Computed values

cyclo[CH(SiH2)CHCHCHCH] adsorbed on Sc/Si-terminated ScSi(010) (axes c < a < b) was studied in rev-vdW-DF2 (remark: the program warned about an electronic state), where its d(Si_ads–Sc_surf), shortest equals 2.79 Å, its d(H_ads–Sc_surf), shortest equals 2.08 Å, its d(C_ads–Sc_surf), shortest equals 2.63 Å, its maximum Si-H bond length within the adsorbate equals 1.57 Å, its d_Si–C of the adsorbed species equals 1.99 Å and its longest C–C bond in the adsorbed species equals 1.49 Å.